Simulation summary

- KCa2Mo2O8(OH)·H2O (Cm): r2SCAN modulus of rigidity (G) 21 GPa, tensile modulus 54 GPa